| Formula | Method | Shortest interatomic distance to Ni at the equilibrium adsorption site (lowest in energy) [Å] | zad − z_top(clean) at the lowest-energy site [Å] | Bader charge at the preferred adsorption site [e] | Adatom spin moment magnitude (Hirshfeld) at the preferred adsorption site [μB] |
|---|---|---|---|---|---|
| antimony adatom on nickel (100) | RPBE | 2.55 | 1.83 | 0.16 | 0.04 |